Computed values

## Ta4Ga2C [C2/m]
r2SCAN meta-GGA results
density: 13.20 g/cm³
energy above competing phases: 126 meV/atom
cohesive energy: 6.82 eV/atom
states at Fermi level: 0.34 per eV per atom

## orthorhombic LuMoSi [Pnma, No. 62]
r2SCAN meta-GGA results
volume: 18.0 Å³ per atom